Simulation summary

According to B3LYP-D4/C-PCM, the second transition state for Al–As bond cleavage in AlCl2(H2O)-AsH2 (AlAs cluster model) by H3PO4 in aqueous solution (3 further explicit waters, etchant at 1 mol/L, a path on which the metal first binds the new group; at this point: Al-O forms) has a r(Al–As_leaving) of 2.630 Å, a magnitude of the imaginary wavenumber of 68 cm-1, a d(Al–O) of the forming bond of 2.841 Å and an attack angle relative to the bond to the leaving group of 82 °.
At the B3LYP-D4/C-PCM level, the second transition state of Al-As bond breaking during aqueous etching of AlAs with HCl (modeled by the Al(OH)$_2$(H$_2$O)-AsH$_2$ cluster) (3 further explicit waters, etchant at 1 mol/L, its parts already together, direct path with no adduct; at this point: Al-Cl forms and Al-As breaks) shows a r(Al–As_leaving) of 2.787 Å, a magnitude of the imaginary wavenumber of 79 cm-1, a d(Al–Cl) of the forming bond of 2.887 Å and an attack angle relative to the bond to the leaving group of 74 °.